Simulation summary

C17H18N2O (P21); r²SCAN+rVV10; electron effective mass along a direction 12° from [100] 2.7 m0; me*[010] 8.8 m0; electron effective mass at 12° from the normal to the ab plane 9.3 m0
PbOsF7 (P-1); r²SCAN+rVV10; electron effective mass along a direction 17° from [001] 28 m0
K5Li2PrF10 (Pnma); r2SCAN meta-GGA; electron effective mass along [100] 0.56 m0; effective electron mass in the c direction 0.61 m0; me*[010] 0.61 m0
C11H18O4 (P-1); r²SCAN+rVV10; effective electron mass along a direction 11° from [010] 3.4 m0; electron effective mass along a direction 4° from [100] 19 m0
strontium tin oxide (P4/mbm); r2SCAN meta-GGA; electron effective mass in the ab plane 0.30 m0; effective electron mass in the c direction 0.28 m0
C9H12OS5 (P-1); r²SCAN+rVV10; me* at 14° from [110] 1.9 m0; me* at 8° from [1−1−1] 4.3 m0; me* at 8° from [101] 9.5 m0
Cs5P5Se12 (P-4); r²SCAN+rVV10; electron effective mass in the ab plane 1.2 m0; effective electron mass in the c direction 0.63 m0
RbMgSn (C2/m); r2SCAN meta-GGA; electron eff. mass (24° off the (100) normal) 0.32 m0; me*[010] 0.63 m0; me* at 13° from [10−1] 1.8 m0
Ba3B6O11F2 (P21); r2SCAN meta-GGA; electron effective mass along a direction 18° from [001] 0.62 m0; me*[010] 0.75 m0; electron eff. mass (18° off the (100) normal) 0.80 m0
NaCaAsO4 (Pnma); r2SCAN meta-GGA; effective electron mass in the c direction 0.48 m0; electron effective mass along [100] 0.50 m0; me*[010] 0.53 m0
PmSeCl (P21/m); r²SCAN+rVV10; me* at 19° from [10−1] 0.96 m0; me*[010] 1.3 m0; me* at 4° from [101] 1.6 m0
Cs2GeSe4 (C2/m); r²SCAN+rVV10; me*[010] 0.46 m0; electron effective mass along a direction 3° from [001] 1.4 m0; electron eff. mass (3° off the (100) normal) 4.0 m0
CsPbI2F (P4/mmm); r²SCAN+rVV10; electron effective mass in the ab plane 0.16 m0; effective electron mass in the c direction 3.0 m0
In(TeO3)Br (P21/c); r²SCAN+rVV10; electron eff. mass (12° off the (100) normal) 0.69 m0; electron effective mass along a direction 12° from [001] 1.0 m0; me*[010] 1.4 m0
ZnNiFeO(PO4)2 (Pnma); r²SCAN+U; me*[010] 0.94 m0; electron effective mass along [100] 9.4 m0
NaCaMn3Si5O14(OH) (P-1); r²SCAN+U; me* at 11° from [1−1−1] 0.44 m0; me* at 24° from [1−11] 0.45 m0; me* at 6° from [110] 0.47 m0
CsNa2VO4 (I-42m); r2SCAN meta-GGA; electron effective mass in the ab plane 2.0 m0; effective electron mass in the c direction 2.3 m0
SiP2O7 (P-1); r2SCAN meta-GGA; electron effective mass along a direction 26° from [100] 0.51 m0; me* at 16° from [110] 0.53 m0; me* at 20° from [01−1] 0.54 m0
KAsP2O8 (P-3); r2SCAN meta-GGA; electron effective mass in the ab plane 1.3 m0; effective electron mass in the c direction 1.6 m0
ZnInGaSe2S2 (P1); r2SCAN meta-GGA; effective electron mass along a direction 22° from [010] 0.19 m0; electron effective mass along a direction 16° from [100] 0.20 m0; electron effective mass at 15° from the normal to the ab plane 0.26 m0
Ba3Be2O5 (P21/c); r2SCAN meta-GGA; electron effective mass along a direction 19° from [100] 0.38 m0; electron effective mass at 19° from the normal to the ab plane 0.72 m0; me*[010] 0.93 m0
CdNp4O12 (P-1); r2SCAN meta-GGA; me* at 2° from [110] 2.9 m0; me* at 5° from [011] 6.6 m0; me* at 4° from [101] 18 m0
LiMnInF6 (P42nm); r²SCAN+U; electron effective mass in the ab plane 0.59 m0; effective electron mass in the c direction 0.56 m0
Tm3U2O10 (C2/m); r²SCAN+U; electron effective mass perpendicular to the ab plane 1.4 m0; me*[010] 2.4 m0